Computed values

A surface Al atom (bonded to F and 4 O, and to F of the adsorbate; 1.6 Å below the adsorbate-free surface's top heavy atom) beside intact adsorbed ClF3 on amorphous Al<sub>2</sub>O<sub>3</sub> with 7.2 F atoms/nm² (coverage = 0.90/nm2) was studied in r2SCAN on r2SCAN+rVV10 geometries (remark: one small patch, and a learned potential made the glass; the surface is metastable, as it has a lower form; partly dissociated, with a bond stretched by over 18%; a bond of the surface opens), where its ground-state Bader charge of Al equals 2.53 e and its final-state Bader charge of Al, including the core-hole charge equals 3.00 e.
Within r2SCAN, a C–O defect pair (C<sub>N</sub>–O<sub>N</sub>) in 2H-AlN (charge 0, atom: Al with 1 C at 1.88 Å, 2 N at 1.88 Å and 1 O at 2.03 Å, 1.9 Å from the defect) is found to have a ground-state Bader charge of Al of 2.36 e and a defect-induced change in the Bader charge on aluminum of -0.04 e.